crystal  space group  system  method  remark  result
a vacancy of S beside a vacancy of S in the same plane in free-standing monolayer GeS (puckered)  -  -  rev-vdW-DF2  the same atoms are lower as another defect; not checked against measurements  association energy (energy released on pairing) for neutral defects 0.28 eV
PtAl  P2$_1$3  substitutional Al on the Pt sublattice paired with a single Pt vacancy  RPBE  not checked against measurements  association energy (energy released on pairing) for Pt vacancy and Al on Pt's site 0.09 eV
Hf_Mo with an adjacent Se vacancy in freestanding single-layer 2H-MoSe$_2$  -  -  r²SCAN+rVV10  not checked against measurements  association energy (energy released on pairing) for neutral defects 0.23 eV
OsAl  Pm$\bar{3}$m  substitutional Os on the Al sublattice paired with a single Al vacancy  r2SCAN meta-GGA  not checked against measurements; its lowest form is Os vacancy plus 2 × Os on Al's site; uses lower magnetic states in which it wasn't relaxed  association energy (energy released on pairing) for Os vacancy and 2 × Os on Al's site 1.14 eV
Nb on W's site beside N on S's site in free-standing monolayer 2H-WS2  -  -  HSE06 hybrid DFT  not checked against measurements  association energy (energy released on pairing) for neutral defects 0.36 eV
TiSi  Pnma  substitutional Ti on the Si sublattice paired with a single Si vacancy  r2SCAN meta-GGA  not checked against measurements; uses lower magnetic states in which it wasn't relaxed  association energy (energy released on pairing) for Si vacancy and Ti on Si's site 0.87 eV
N on S's site beside N on S's site across the layer in free-standing monolayer 2H-MoS2  -  -  r²SCAN+rVV10  not checked against measurements  association energy (energy released on pairing) for neutral defects 0.34 eV
vacancy of Sn beside a vacancy of S in free-standing monolayer 1T-SnS2  -  -  HSE06 hybrid DFT  depends on the cell's size; not checked against measurements  association energy (energy released on pairing) for neutral defects 2.02 eV
HfSi2  Cmcm  Hf-Si divacancy  RPBE  not checked against measurements  association energy (energy released on pairing) for Si vacancy and Hf vacancy -0.33 eV
Al$_2$Ti  Cmmm  aluminum–titanium divacancy, cell chosen so that a < b  DFT (PBEsol)  not checked against measurements  association energy (energy released on pairing) for Al vacancy and Ti vacancy 0.14 eV
two adjacent S vacancies across the layer in suspended single-layer 1T-ZrS$_2$  -  -  HSE06 hybrid DFT  depends on the cell's size; the same atoms are lower as another defect; not checked against measurements  association energy (energy released on pairing) for neutral defects -0.45 eV
Re$_2$Al  I4/mmm  substitutional Al on the Re sublattice paired with a single Re vacancy  DFT (PBEsol)  not checked against measurements  association energy (energy released on pairing) for Re vacancy and Al on Re's site 1.00 eV
Al$_8$Mo$_3$  C2/m  substitutional Mo on the Al sublattice paired with a single Al vacancy, β = 101°  DFT (PBEsol)  not checked against measurements  association energy (energy released on pairing) for Al vacancy and Mo on Al's site 1.16 eV
CoSi  P2$_1$3  substitutional Si on the Co sublattice paired with a single Co vacancy  RPBE  not checked against measurements  association energy (energy released on pairing) for Co vacancy and Si on Co's site 0.07 eV
O on N's site beside a vacancy of N in free-standing monolayer h-BN  -  -  r²SCAN+rVV10  depends on the cell's size; not checked against measurements  association energy (energy released on pairing) for neutral defects 2.84 eV
NiSi  Pnma  Ni-Si divacancy  r2SCAN meta-GGA  not checked against measurements  association energy (energy released on pairing) for Si vacancy and Ni vacancy 0.36 eV
Fe_W + H adatom pair in a suspended 2H-WSe$_2$ monolayer  -  -  rev-vdW-DF2  the same atoms are lower as another defect; its spin or shape changed in this method; not checked against measurements  association energy (energy released on pairing) for neutral defects 1.48 eV
Cu$_2$Al$_3$  P$\bar{3}$m1  point defect V$_{\mathrm{Al}}$  DFT (PBEsol)  not checked against measurements; its lowest form is Cu vacancy plus Cu on Al's site  association energy (energy released on pairing) for Cu vacancy and Cu on Al's site 0.18 eV
vacancy of Se beside a vacancy of Se in free-standing monolayer PdSe2 (pentagonal)  -  -  r²SCAN+rVV10  not checked against measurements  association energy (energy released on pairing) for neutral defects -0.39 eV
ZrAl  Cmcm  substitutional Zr on the Al sublattice paired with a single Al vacancy  DFT (PBEsol)  not checked against measurements  association energy (energy released on pairing) for Al vacancy and Zr on Al's site 0.39 eV
Ti$_5$Si$_3$  P6$_3$/mcm  titanium–silicon divacancy  r2SCAN meta-GGA  not checked against measurements; uses lower magnetic states in which it wasn't relaxed  association energy (energy released on pairing) for Si vacancy and Ti vacancy 0.48 eV
PtAl2  Fm-3m  Pt on Al's site paired with one Al vacancy  r2SCAN meta-GGA  not checked against measurements; its lowest form is 2 × Al vacancy plus Pt interstitial  association energy (energy released on pairing) for 2 × Al vacancy and Pt interstitial 0.68 eV
Cu$_3$Al  Pmmn  copper–aluminum divacancy, cell chosen so that a < b  RPBE  not checked against measurements; its lowest form is 2 × Cu vacancy plus Cu on Al's site  association energy (energy released on pairing) for 2 × Cu vacancy and Cu on Al's site 0.05 eV
PdAl  P2$_1$3  substitutional Pd on the Al sublattice paired with a single Al vacancy  r2SCAN meta-GGA  not checked against measurements  association energy (energy released on pairing) for Al vacancy and Pd on Al's site 0.29 eV